an isolated pair of neutral P and Pt atoms, lowest electronic state found, relative to the separate atoms
functional: scalar-relativistic CCSD(T)
remark: not checked against measurements; lacks spin-orbit coupling, which matters here
interatomic potential at 1.6 Å: 1.933 eV
interatomic potential at 1.8 Å: -2.695 eV
interatomic potential at 2 Å: -3.856 eV

wurtzite-phase Ga0.67Sc0.33N(0001) layer between two platinum (111) contacts held at the same potential, 8 cation layers, ordered zigzag chains of the minority cation, mismatch taken up by straining the fcc Pt, abrupt interfaces, no domain walls
functional: spin-polarized r2SCAN+rVV10 on geometries relaxed without spin
remark: the same calculation in r2SCAN+rVV10 missed its lab check; includes any change in the interface's bonding
Φn(P away from electrode) − Φn(P toward electrode): -0.27 eV

HfO2 on (001) Si with a nitrided SiO2 IL, O atom (bonded to 2 Si at 1.65 to 1.66 Å with an angle of 142°; 1.7 Å from the defect's centre; 0.1 Å into the amorphous SiO2 from the Si/SiO2 interface at the channel's upper face) at a Si dangling bond (backed by two Si and one O) (charge 0; spin moment 1 μB; 0.4 Å into the Si from the Si/SiO2 interface at the channel's upper face) in a stack
functional: r2SCAN ΔSCF on HSE06 geometries
remark: atoms' shifts narrowly missed their lab check; one small model of the interface; the mean of any spin-split line
O 1s core-electron binding energy (CEBE) minus its mean inside the amorphous SiO2 on the channel's top face without the defect: -0.90 eV

(001) SrO/BaO superlattice in the rock-salt structure, 2/2 cation-layer stacking, stress-free
functional: HSE06 on r2SCAN+rVV10 geometries
remark: not checked against measurements
energy relative to 0.5 rock-salt SrO + 0.5 rock-salt BaO: 54.5 meV per formula unit

HfO2(-111) (monoclinic, hydroxylated, terminal OH 2.3/nm², bridging OH 2.3/nm²), band of the O-H stretch of OH bonded to two Hf (one mode per cell) at the reacting site after the step O-H* + HfBr4 → O-HfBr3* + HBr, 1.3 nm² supercell
functional: rev-vdW-DF2
remark: not checked against measurements; the product may have lower forms
out-of-plane IR intensity per cell: 0.6 km/mol

α-cristobalite SiO2(101) with 4.9 single silanols per nm², reaction O-SiH2I* + NH2 → O-SiHI* + NH3 (hydrogen abstraction by a radical; following O-H* + SiH2I2 → O-SiH2I* + HI; the grafted Si is bonded to one O of the surface), 1.63 nm² cell
functional: rev-vdW-DF2//r2SCAN+rVV10
remark: not checked against measurements
ΔE_rxn (separated reactants → separated products): -1.07 eV
relative energy of the adsorbed product state before desorption (separated reactants = 0): -1.73 eV
desorption energy of the gaseous byproduct: 0.65 eV

Zr(NMe2)4 adsorbed on amorphous InGaZnO4 with 6.9 OH per nm², coverage 0.86 per nm², reacted: ZrC8H25N4 (with H from the surface, on Ga and O)
functional: rev-vdW-DF2//r2SCAN+rVV10
remark: not checked against measurements; one small patch, and a learned potential made the glass; the surface is metastable, as it has a lower form; other products may be lower
reactive adsorption energy relative to the gas-phase molecule (negative = exothermic): -3.36 eV

gaseous Mo(O2CH)2⁻, sextet, rearranged, anion of: bis(formato)molybdenum
functional: ωB97M-V//ωB97X-D3(BJ)
remark: a ground state's spin is unsure
Eel(quartet) − Eel(sextet): 0.04 eV

anatase titanium(IV) oxide in I41/amd, No. 141, Al_Ti–N_O, most stable configuration of each charge state
functional: DD-r2SCAN
remark: the pair may not be bound; not checked against measurements
(+1/-2) thermodynamic transition level above the valence band edge: 2.48 eV
rate of change with pressure of ET − EV for the (+1/-2) level: -20 meV/GPa
rate of change with pressure of EC − ET for the (+1/-2) level: 19 meV/GPa

corundum (aluminum(III) oxide), C_O–Ge_Al, charge -1, C1 symmetry, local vibrational mode: the highest of 2
functional: RPBE at r2SCAN's lattice
remark: its lab check passed, but had no case like this
harmonic wavenumber ν̃: 1077 cm⁻¹

the asymmetric 26.5° grain boundary (7 -12 4)/(-13 -6 2) (Σ19) in CsCl-type RuAl
functional: DFT-r2SCAN
largest Voronoi-vertex distance to the nearest nucleus: 2.07 angstrom

first intermediate in the aqueous cleavage of the Si-O bond of Si(OSiH3)F2-OSiH3 (a cluster model of SiO2) by water (helped by HF), 3 further explicit waters, etchant at 1 mol/L, associative path; at this point: adduct
functional: B3LYP-D4/C-PCM
Si–O distance to the leaving group: 1.639 angstrom

a free-standing (110) film of 5 cation layers cut from monoclinic (P21/c) ZrO2, bare
functional: r2SCAN+rVV10
remark: not checked against measurements
average cation Bader charge in cation layer 1 (counted from the surface with the higher vacuum level): 2.58 e
average cation Bader charge in cation layer 2 (counted from the surface with the higher vacuum level): 2.66 e
average cation Bader charge in cation layer 3 (counted from the surface with the higher vacuum level): 2.67 e
average cation Bader charge in cation layer 4 (counted from the surface with the higher vacuum level): 2.65 e
average cation Bader charge in cation layer 5 (counted from the surface with the higher vacuum level): 2.60 e

Tl4Ba in C2/m, No. 12, r2SCAN-optimized geometry with lattice parameters b < c < a
functional: HSE06 + Boltzmann transport with a constant mean free path
remark: the same calculation in r2SCAN missed its lab check
direction-averaged initial slope dρ_H/dB of the ordinary Hall resistivity at 295 K (negative if electron-like): 5.59 ×10⁻¹⁰ m³/C

H-precovered AlN(0001), reaction site excepted, reaction NH2* + H* → NH* + H2(g) (elimination from an adsorbed fragment; the group's H leaves with the other site's H) at two neighbouring top atoms (Al-NH2 and Al-H), θ_H = 0.75 ML, cell area 1.00 nm²
functional: r2SCAN+rVV10
remark: not checked against measurements; the surface rearranged as it relaxed
E_rxn to fully separated products: 0.93 eV
energy change of reaction up to the adsorbed products: 0.55 eV
desorption energy E_des (gaseous product): 0.37 eV

amorphous In-Ga oxide (In:Ga = 3:1), O atom (of a hydroxyl; neighbours Ga at 2.03 Å (which has 6 O), In at 2.29 Å (6 O), In at 2.32 Å (4 O); H at 0.966 Å; 0.97 Å from the defect) at interstitial H (charge -1; as a hydroxyl; nearest metals In at 2.6 Å, Ga at 2.6 Å, In at 2.8 Å, In at 2.8 Å and In at 3.1 Å)
functional: LAK on r2SCAN geometries
remark: such values missed their lab check; a learned potential made the glass; it may ionize in a larger cell; metals trap two of the electrons, and in HSE06 such forms are almost never as stable as charge +1; includes a lasting rearrangement of the glass
electric quadrupole coupling constant C_Q of the O-17 nucleus: -7.15 MHz
EFG tensor asymmetry: 0.21